HSE06 on r2SCAN geometries predicts that an O atom (bonded to 4 In; 3.37 Å from the defect) at interstitial H (charge -1; as a hydroxyl; nearest metals In at 2.5 Å, In at 2.8 Å, In at 2.8 Å, Ga at 2.8 Å and Zn at 2.9 Å) in amorphous InGaZnO_x (In/Ga/Zn molar ratio 10/1/1) (remark: such values missed their lab check; a learned potential made the glass; it may ionize in a larger cell; metals trap two of the electrons, and in HSE06 such forms are almost never as stable as charge +1; includes a lasting rearrangement of the glass) has a NQCC C_Q for ¹⁷O of 3.16 MHz.